First-principles data

compound; symmetry; system; method; calculated electronic band gap [eV]
Al₅GaP₆; P4̄m2; at 1 GPa; GW (G₀W₀@HSE06); 2.46
Cs3ClBr2; P-3m1; -; HSE06; 5.55
Hg₃Se₄Te₂Zn₃; Cm; at 1 GPa; B1WC; 0.72
F₄InLi; Cmmm; -; HSE06; 6.55
BaAgBiTe3; P21/m; on the lattice of BaAgBiSe3; HSE06; 1.57
Cu₂Mg₃Si₂Zn; P3m1; constrained to the Mg₃Ir₂ZnSi₂ lattice; HISS+SOC; 0.00
ordered As₀.₅P₁.₅Bi; Cm; -; rVV10; 0.00
TaW5; Cmmm; at 6 GPa; LDA (VWN); 0.00
CaCu₂S₄Si; I4̄2m; uniaxial [100] strain of +0.8%; GW (G₀W₀@r2SCAN); 2.71
Heusler GaHfNi₂; -; -; PBEsol+DMFT; 0.00
CNNb₂Ta₂; P3m1; (112̄0) in-plane biaxial strain of +1%; PBEsol; 0.00
BaCaIr₂N₂; P4̄m2; -; HSE06; 0.00